Computed values

Within r2SCAN, the Ta2B (112) surface (space group I4/mcm) is found to have a work function of 3.37 eV.